DFT results

## Mg7Pd (R-3m)
DFT-r2SCAN results
mean Bader atomic volume of magnesium: 15.5 Å3
mean Bader atomic volume of palladium: 52.2 Å3

## AmCl3·6H2O (P2/c)
r²SCAN+rVV10 results
mean Bader atomic volume of americium: 17.6 Å3
mean Bader atomic volume of oxygen: 17.4 Å3
mean Bader atomic volume of hydrogen: 2.1 Å3
mean Bader atomic volume of chlorine: 32.4 Å3

## arsenic pentaselenide (As2Se5) (Fdd2, No. 43)
r²SCAN+rVV10 results
mean Bader atomic volume of arsenic: 24.7 Å3
mean Bader atomic volume of selenium: 33.0 Å3

## Sc5Ga5Al2 intermetallic (C2/m, No. 12)
DFT-r2SCAN results
mean Bader atomic volume of scandium: 12.5 Å3
mean Bader atomic volume of gallium: 26.3 Å3
mean Bader atomic volume of aluminum: 14.5 Å3

## SrCdAs2O7 (P-1, No. 2)
DFT-r2SCAN results
mean Bader atomic volume of strontium: 17.0 Å3
mean Bader atomic volume of cadmium: 14.4 Å3
mean Bader atomic volume of arsenic: 7.6 Å3
mean Bader atomic volume of oxygen: 14.8 Å3

## MnZrV2O6 (manganese zirconium vanadium oxide) (P1, No. 1)
r²SCAN+U results
mean Bader atomic volume of manganese: 10.1 Å3
mean Bader atomic volume of zirconium: 10.4 Å3
mean Bader atomic volume of vanadium: 8.0 Å3
mean Bader atomic volume of oxygen: 12.4 Å3

## NiIr2F8 (nickel iridium fluoride) (C2/m, No. 12)
r²SCAN+U results
mean Bader atomic volume of nickel: 9.2 Å3
mean Bader atomic volume of iridium: 13.1 Å3
mean Bader atomic volume of fluorine: 11.7 Å3

## HfAgAu4 intermetallic (C2/m, No. 12)
DFT-r2SCAN results
mean Bader atomic volume of hafnium: 13.0 Å3
mean Bader atomic volume of silver: 15.6 Å3
mean Bader atomic volume of gold: 19.9 Å3

## La8Co3 intermetallic (R-3, No. 148)
DFT-r2SCAN results
mean Bader atomic volume of lanthanum: 32.0 Å3
mean Bader atomic volume of cobalt: 26.8 Å3

## Ca2Au2Al intermetallic (C2/c, No. 15)
DFT-r2SCAN results
mean Bader atomic volume of calcium: 14.8 Å3
mean Bader atomic volume of gold: 34.2 Å3
mean Bader atomic volume of aluminum: 18.6 Å3

## BiPtS (bismuth platinum sulfide) (P2_13, No. 198)
DFT-r2SCAN results
mean Bader atomic volume of bismuth: 22.8 Å3
mean Bader atomic volume of platinum: 20.9 Å3
mean Bader atomic volume of sulfur: 20.4 Å3

## EuHf(SO4)3 (R3c)
DFT-r2SCAN results
mean Bader atomic volume of europium: 19.9 Å3
mean Bader atomic volume of hafnium: 10.2 Å3
mean Bader atomic volume of sulfur: 3.5 Å3
mean Bader atomic volume of oxygen: 16.9 Å3

## silicon clathrate IV
DFT-r2SCAN results
mean Bader atomic volume of silicon: 22.1 Å3

## C17H18N2O (P-1, No. 2)
r²SCAN+rVV10 results
mean Bader atomic volume of carbon: 9.9 Å3
mean Bader atomic volume of hydrogen: 6.7 Å3
mean Bader atomic volume of oxygen: 17.2 Å3
mean Bader atomic volume of nitrogen: 15.5 Å3

## In3Ga2Bi2 intermetallic (C2/m, No. 12)
r²SCAN+rVV10 results
mean Bader atomic volume of indium: 26.9 Å3
mean Bader atomic volume of gallium: 20.8 Å3
mean Bader atomic volume of bismuth: 35.0 Å3

## K2NaRuF6 (P21/c)
DFT-r2SCAN results
mean Bader atomic volume of potassium: 18.9 Å3
mean Bader atomic volume of sodium: 7.4 Å3
mean Bader atomic volume of ruthenium: 12.0 Å3
mean Bader atomic volume of fluorine: 14.8 Å3

## PbCu3TeO7 (Pnma)
r²SCAN+U results
mean Bader atomic volume of lead: 21.6 Å3
mean Bader atomic volume of copper: 10.1 Å3
mean Bader atomic volume of tellurium: 8.7 Å3
mean Bader atomic volume of oxygen: 12.4 Å3

## MgNiPd4Ga2 (P4/mmm)
DFT-r2SCAN results
mean Bader atomic volume of magnesium: 5.1 Å3
mean Bader atomic volume of nickel: 11.4 Å3
mean Bader atomic volume of palladium: 17.6 Å3
mean Bader atomic volume of gallium: 12.8 Å3

## SrCa5S6 (C2/m)
DFT-r2SCAN results
mean Bader atomic volume of strontium: 17.9 Å3
mean Bader atomic volume of calcium: 13.5 Å3
mean Bader atomic volume of sulfur: 33.5 Å3

## NiPt2 intermetallic (P2_1/c, No. 14)
DFT-r2SCAN results
mean Bader atomic volume of nickel: 10.2 Å3
mean Bader atomic volume of platinum: 16.0 Å3

## SrRh2Si (strontium rhodium silicide) (P6_3/mmc, No. 194)
DFT-r2SCAN results
mean Bader atomic volume of strontium: 17.0 Å3
mean Bader atomic volume of rhodium: 20.7 Å3
mean Bader atomic volume of silicon: 12.8 Å3

## CsHoCdTe3 (Cmcm)
r²SCAN+rVV10 results
mean Bader atomic volume of cesium: 39.2 Å3
mean Bader atomic volume of holmium: 17.5 Å3
mean Bader atomic volume of cadmium: 22.0 Å3
mean Bader atomic volume of tellurium: 47.0 Å3

## Sr2CePuO6 (P21/c)
r²SCAN+U results
mean Bader atomic volume of strontium: 17.2 Å3
mean Bader atomic volume of cerium: 15.6 Å3
mean Bader atomic volume of plutonium: 16.1 Å3
mean Bader atomic volume of oxygen: 15.4 Å3

## La2Rh3PtP4 (lanthanum rhodium platinum phosphide) (P-4m2, No. 115)
DFT-r2SCAN results
mean Bader atomic volume of lanthanum: 19.5 Å3
mean Bader atomic volume of rhodium: 16.7 Å3
mean Bader atomic volume of platinum: 19.5 Å3
mean Bader atomic volume of phosphorus: 15.8 Å3

## C15H9NO3 (P21)
r²SCAN+rVV10 results
mean Bader atomic volume of carbon: 11.0 Å3
mean Bader atomic volume of hydrogen: 6.4 Å3
mean Bader atomic volume of oxygen: 16.6 Å3
mean Bader atomic volume of nitrogen: 6.6 Å3

## Hf2ZrSi2 (hafnium zirconium silicide) (P4/mbm, No. 127)
DFT-r2SCAN results
mean Bader atomic volume of hafnium: 15.9 Å3
mean Bader atomic volume of zirconium: 16.6 Å3
mean Bader atomic volume of silicon: 21.3 Å3

## C18H4CuF10N2O4 (P-1, No. 2)
r²SCAN+rVV10 results
mean Bader atomic volume of copper: 10.5 Å3
mean Bader atomic volume of carbon: 8.4 Å3
mean Bader atomic volume of oxygen: 15.1 Å3
mean Bader atomic volume of nitrogen: 12.3 Å3
mean Bader atomic volume of hydrogen: 4.9 Å3
mean Bader atomic volume of fluorine: 15.7 Å3

## La3Sc4Ga4 (Immm)
DFT-r2SCAN results
mean Bader atomic volume of lanthanum: 26.2 Å3
mean Bader atomic volume of scandium: 15.0 Å3
mean Bader atomic volume of gallium: 34.8 Å3

## LaYRu2Si2 (P4mm)
DFT-r2SCAN results
mean Bader atomic volume of lanthanum: 24.9 Å3
mean Bader atomic volume of yttrium: 18.2 Å3
mean Bader atomic volume of ruthenium: 19.1 Å3
mean Bader atomic volume of silicon: 20.7 Å3

## LiGaW2O8 (lithium gallium tungsten oxide) (P2/c, No. 13)
DFT-r2SCAN results
mean Bader atomic volume of lithium: 3.2 Å3
mean Bader atomic volume of gallium: 7.0 Å3
mean Bader atomic volume of tungsten: 8.9 Å3
mean Bader atomic volume of oxygen: 12.6 Å3

## Ca2MgMoO6 (calcium magnesium molybdenum oxide) (C2/m, No. 12)
DFT-r2SCAN results
mean Bader atomic volume of calcium: 11.7 Å3
mean Bader atomic volume of magnesium: 4.4 Å3
mean Bader atomic volume of molybdenum: 8.2 Å3
mean Bader atomic volume of oxygen: 13.2 Å3

## RaAgAmTe3 (radium silver americium telluride) (Cmcm, No. 63)
r²SCAN+rVV10 results
mean Bader atomic volume of silver: 22.5 Å3
mean Bader atomic volume of radium: 32.5 Å3
mean Bader atomic volume of americium: 22.8 Å3
mean Bader atomic volume of tellurium: 41.9 Å3